DFT results

Mg₄IrPtAl₂ (P-6m2) / r²SCAN / formation enthalpy -0.66 eV/atom
TlEuS₂ (R-3m) / r2SCAN+rVV10 / formation enthalpy -1.44 eV/atom
Ti₂V₃Ni (R-3m) / r²SCAN / formation enthalpy -0.13 eV/atom
Sr₂Au₄InAl₃ (P-4m2) / r²SCAN / formation enthalpy -0.67 eV/atom